r2SCAN predicts that SrGe2S2 in P-3m1 has a volume of 26.7 Å³ per atom. r2SCAN+rVV10 predicts that CoSn-type PtTl has a magnetic moment of 0.00 μB per atom.